First-principles data

Formula & Space group & Case & Theory & Remark & Result \\
\hline
Fe5Al2Si & Fmmm & - & DFT-LDA & - & maximum site-projected spin moment 1.982 μ_B \\
Na$_{2}$CrF$_{4}$ & P2$_{1}$/c & - & SCAN+rVV10 & - & maximum site-projected spin moment 3.723 μ_B \\
MoMnAs & F$\bar{4}$3m & (1 1 0) surface, thickness t = 9.9 Å & r2SCAN+rVV10 & doubtful & maximum site-projected spin moment 3.114 μ_B \\
gadolinium orthogallate & C2/m & - & DFT (PBEsol) & - & maximum site-projected spin moment 6.774 μ_B \\
Mg5MnS6 & C2/m & - & DFT-LDA & - & maximum site-projected spin moment 4.696 μ_B \\
Li$_{2}$MnSnSe$_{4}$ & I$\bar{4}$ & - & r2SCAN+rVV10 & - & maximum site-projected spin moment 4.413 μ_B \\
MnBeSe2 & P-4m2 & - & AK13 & - & maximum site-projected spin moment 4.480 μ_B \\
CaV$_{2}$O$_{5}$ & Pmmn & - & DFT (PBEsol) & - & maximum site-projected spin moment 0.691 μ_B \\
EuHg$_{3}$ & - & (0001)-oriented film, around 8 Å in thickness & HSE06 hybrid DFT & not the ground state & maximum site-projected spin moment 7.138 μ_B \\
Ca$_{2}$MnSnSe$_{4}$ & P2/m & - & PBEsol+SOC & - & maximum site-projected spin moment 4.359 μ_B; largest magnitude of the atomic orbital moment μ$_{L}$ 0.013 μ_B \\
RaBiO$_{2}$I & Cmcm & selenium substituting for iodine (Se$_\text{I}$), substitution level 1/8 & DFT (PBEsol) & doubtful: two programs disagree under PBEsol & maximum site-projected spin moment 0.715 μ_B \\
Zr$_{2}$FePtSb$_{2}$ & I$\bar{4}$2d & neutral iron-on-platinum antisite (Fe$_\text{Pt}$), periodic cell with 24 atoms & TASK & - & maximum site-projected spin moment 2.167 μ_B \\